DFT-PBE predicts that Bi2O2Te (space group I4/mmm) has a volume of 21 Å³/atom.